crystal	case	method	remark	result
amorphous In-Ga oxide (In:Ga = 2:1)	O atom (bonded to 1 In and 2 Ga at 1.91 to 2.16 Å), defect-free, quenched sample 2	HSE06 on r²SCAN geometries	such values missed their lab check; a learned potential made the glass	¹⁷O quadrupole coupling C_Q (eQV_zz/h) 4.07 MHz
amorphous oxide with a metal composition of In:Ga:Zn = 1:3:2	O atom (bonded to 2 In and 2 Zn at 1.91 to 2.18 Å), sample 4, generated by quenching, no defect introduced	HSE06 on r²SCAN geometries	such values missed their lab check; a learned potential made the glass	¹⁷O quadrupole coupling C_Q (eQV_zz/h) 3.62 MHz
amorphous In-Ga-Zn oxide (In:Ga:Zn = 10:1:1)	O atom (bonded to 4 In; 3.37 Å from the defect) at an O vacancy holding one H (charge -1; as H on metal; the missing O was bonded to 4 In; nearest metals In at 2.2 Å, In at 2.4 Å, In at 2.5 Å, In at 2.6 Å and In at 2.6 Å)	HSE06 on r²SCAN geometries	such values missed their lab check; a learned potential made the glass; it may ionize in a larger cell; metals trap two of the electrons, and in HSE06 such forms are almost never as stable as charge +1	¹⁷O quadrupole coupling C_Q (eQV_zz/h) -2.23 MHz
amorphous InGaZnO4 quenched at 3 K/ps	O atom (neighbours Ga at 1.87 Å (which has 5 O), Zn at 1.95 Å (4 O), In at 2.18 Å (6 O); 3.51 Å from the defect) at an O vacancy holding one H (charge -1; as H on metal; the missing O was bonded to 1 In, 1 Ga and 1 Zn; nearest metals In at 1.7 Å, Ga at 1.8 Å, Zn at 2.1 Å, Zn at 2.8 Å and Ga at 3.1 Å)	r2SCAN	such values missed their lab check; a learned potential made the glass; metals trap two of the electrons, and in HSE06 such forms are almost never as stable as charge +1	¹⁷O quadrupole coupling C_Q (eQV_zz/h) 2.99 MHz; EFG asymmetry parameter η 0.29
amorphous In-Zn mixed oxide with a molar In-to-Zn ratio of 1:3	O atom (bonded to 4 Zn at 1.94 to 2.01 Å), sample 3, generated by quenching, no defect introduced	LAK on r²SCAN geometries	such values missed their lab check; a learned potential made the glass	¹⁷O quadrupole coupling C_Q (eQV_zz/h) 1.73 MHz
a-In2O3	O atom (bonded to 3 In; 2.62 Å from the defect) at an O vacancy (charge +2; the missing O was bonded to 4 In; nearest metals In at 2.2 Å, In at 2.5 Å, In at 2.9 Å, In at 3.0 Å and In at 3.6 Å)	LAK on r²SCAN geometries	such values missed their lab check; a learned potential made the glass	¹⁷O quadrupole coupling C_Q (eQV_zz/h) 5.61 MHz
amorphous In-Ga mixed oxide with a molar In-to-Ga ratio of 1:1	O atom (bonded to 1 In and 2 Ga; 3.33 Å from the defect) at interstitial H (charge -1; as a hydroxyl; nearest metals Ga at 2.5 Å, In at 2.6 Å, Ga at 2.8 Å, In at 3.2 Å and In at 3.3 Å)	r2SCAN	such values missed their lab check; a learned potential made the glass; metals trap two of the electrons, and in HSE06 such forms are almost never as stable as charge +1	¹⁷O quadrupole coupling C_Q (eQV_zz/h) 4.44 MHz; EFG asymmetry parameter η 0.72
amorphous oxide with a metal composition of In:Ga:Zn = 3:1:2	O atom (bonded to 3 In and 1 Zn; 3.45 Å from the defect) at interstitial H (charge +1; as a hydroxyl; nearest metals Zn at 2.4 Å, In at 2.5 Å, Ga at 2.6 Å, Ga at 2.9 Å and In at 2.9 Å)	HSE06 on r²SCAN geometries	such values missed their lab check; a learned potential made the glass; includes a lasting rearrangement of the glass	¹⁷O quadrupole coupling C_Q (eQV_zz/h) -2.76 MHz
amorphous oxide with a metal composition of In:Ga:Zn = 1:1:2	O atom (bonded to 2 In and 2 Zn; 3.26 Å from the defect) at interstitial H (charge -1; as H on metal; nearest metals Zn at 1.7 Å, In at 2.0 Å, Zn at 2.5 Å, Ga at 3.1 Å and Zn at 3.1 Å)	r2SCAN	such values missed their lab check; a learned potential made the glass; usually not the lowest form at this charge	¹⁷O quadrupole coupling C_Q (eQV_zz/h) -3.93 MHz; EFG asymmetry parameter η 0.59
amorphous oxide with a metal composition of In:Ga:Zn = 4:1:1	O atom (bonded to 2 In, 1 Ga and 1 Zn; 3.87 Å from the defect) at interstitial H (charge -1; as H on metal; nearest metals In at 1.7 Å, In at 2.1 Å, In at 3.1 Å, Ga at 3.2 Å and Ga at 3.4 Å)	r2SCAN	such values missed their lab check; a learned potential made the glass; usually not the lowest form at this charge	¹⁷O quadrupole coupling C_Q (eQV_zz/h) 2.28 MHz; EFG asymmetry parameter η 0.67
amorphous In-Ga mixed oxide with a molar In-to-Ga ratio of 1:2	O atom (bonded to 3 Ga; 2.82 Å from the defect) at interstitial H (charge +1; as a hydroxyl; nearest metals Ga at 2.5 Å, Ga at 2.5 Å, Ga at 2.7 Å, Ga at 3.3 Å and Ga at 3.5 Å)	LAK on r²SCAN geometries	such values missed their lab check; a learned potential made the glass	¹⁷O quadrupole coupling C_Q (eQV_zz/h) 3.79 MHz
amorphous oxide with a metal composition of In:Ga:Zn = 4:2:3	O atom (bonded to 2 In and 2 Ga at 1.89 to 2.30 Å), sample 1, generated by quenching, no defect introduced	r²SCAN with semicore states	such values missed their lab check; a learned potential made the glass	¹⁷O quadrupole coupling C_Q (eQV_zz/h) 3.28 MHz
amorphous oxide with a metal composition of In:Ga:Zn = 2:1:1	O atom (bonded to 1 In, 1 Ga and 1 Zn; 2.93 Å from the defect) at interstitial H (charge -1; as H on metal; nearest metals Zn at 1.6 Å, Zn at 1.7 Å, In at 2.6 Å, Ga at 2.9 Å and Zn at 3.2 Å)	r2SCAN	such values missed their lab check; a learned potential made the glass; usually not the lowest form at this charge; includes a lasting rearrangement of the glass	¹⁷O quadrupole coupling C_Q (eQV_zz/h) -2.22 MHz; EFG asymmetry parameter η 0.83
amorphous Ga-Zn mixed oxide with a molar Ga-to-Zn ratio of 1:1	O atom (bonded to 1 Ga and 2 Zn; 2.77 Å from the defect) at an O vacancy (charge +2; the missing O was bonded to 2 Ga and 2 Zn; nearest metals Ga at 1.8 Å, Ga at 2.4 Å, Zn at 2.5 Å, Zn at 2.8 Å and Zn at 2.8 Å)	r2SCAN	such values missed their lab check; a learned potential made the glass; includes a lasting rearrangement of the glass	¹⁷O quadrupole coupling C_Q (eQV_zz/h) 5.23 MHz; EFG asymmetry parameter η 0.65
amorphous oxide with a metal composition of In:Ga:Zn = 1:1:4	O atom (bonded to 1 Ga and 3 Zn; 2.90 Å from the defect) at an O vacancy holding one H (charge -1; as H on metal; the missing O was bonded to 4 Zn; nearest metals Zn at 1.9 Å, Zn at 2.1 Å, Zn at 2.1 Å, Zn at 2.8 Å and Zn at 3.0 Å)	LAK on r²SCAN geometries	such values missed their lab check; a learned potential made the glass; it may ionize in a larger cell; metals trap two of the electrons, and in HSE06 such forms are almost never as stable as charge +1	¹⁷O quadrupole coupling C_Q (eQV_zz/h) 2.11 MHz
amorphous In-Ga-Zn oxide (In:Ga:Zn = 1:3:6)	O atom (bonded to 1 Ga and 3 Zn; 2.81 Å from the defect) at an O vacancy (charge 0; the missing O was bonded to 1 Ga and 2 Zn; nearest metals Ga at 1.5 Å, Zn at 1.6 Å, Zn at 2.6 Å, Ga at 2.9 Å and Zn at 3.7 Å)	LAK on r²SCAN geometries	such values missed their lab check; a learned potential made the glass; includes a lasting rearrangement of the glass; the sign means little, as η is near 1	¹⁷O quadrupole coupling C_Q (eQV_zz/h) 1.84 MHz